PBEsol gives the (110) surface of K3NbSe2Te2 (Fmm2) (8.1 Å film) a CBM depth below vacuum of 3.66 eV.
HSE06 gives Ag substituting for Pb in a sheet of PbI2 (1 in 12) (remark: doubtful: the run may have ended in a false, metastable or unconverged electronic or spin state) a CBM depth below vacuum of 6.15 eV.
r2SCAN gives rhombohedral LuS₂Tl(112̄0) surface (R3̄m, #166) (3.9 Å thin film) a CBM depth below vacuum of 3.01 eV.
r2SCAN gives hexagonal LaPPd(112̄0) surface (P6₃/mmc, #194) (6.3 Å thin film) a CBM depth below vacuum of 3.36 eV.
HSE06 predicts that rhombohedral CuOSSc(112̄0) surface (R3̄m, #166) (3.6 Å thin film) has a CBM depth below vacuum of 3.18 eV.
HSE06 predicts that monoclinic AlBiCa₂O₆(010) surface (P2₁/c, #14) (5.6 Å thin film) has a CBM depth below vacuum of 3.59 eV.
r2SCAN predicts that rhombohedral Bi₂CdK₄(112̄0) surface (R3̄m, #166) (15.2 Å thin film) has a CBM depth below vacuum of 2.64 eV.
r2SCAN predicts that cubic AsCoTe(001) surface (P2₁3, #198) (14.8 Å thin film) has a CBM depth below vacuum of 4.62 eV.
r2SCAN gives tetragonal Cl₄FeLi(100) surface (I4̄, #82) (11.1 Å thin film) a CBM depth below vacuum of 6.40 eV.
HSE06 gives orthorhombic AlGa₂N₃(110) surface (C222₁, #20) (8.5 Å thin film) a CBM depth below vacuum of 5.39 eV.
HSE06 predicts that trigonal Be₂MgP₂(101̄1) surface (P3̄m1, #164) (14.0 Å thin film) has a CBM depth below vacuum of 2.95 eV.
r²SCAN+D3(BJ)-ATM+SOC predicts that cubic CaIrY(110) surface (F4̄3m, #216) (7.1 Å thin film) has a CBM depth below vacuum of 3.03 eV.
PBEsol predicts that hexagonal Ba₃N₃Ru(0001) surface (P6₃/m, #176) (10.9 Å thin film) has a CBM depth below vacuum of 2.36 eV.
r²SCAN+SOC gives orthorhombic Cl₃RbSr(001) surface (Pnma, #62) (7.6 Å thin film) a CBM depth below vacuum of 1.68 eV.
LDA gives cubic Cl₆HgMnRb₂(100) surface (Fm3̄m, #225) (14.4 Å thin film) (remark: not the ground state) a CBM depth below vacuum of 5.16 eV.
LDA predicts that a freestanding sheet of trigonal At₂Cd (P3̄m1, #164) (1 monolayer) has a CBM depth below vacuum of 4.21 eV.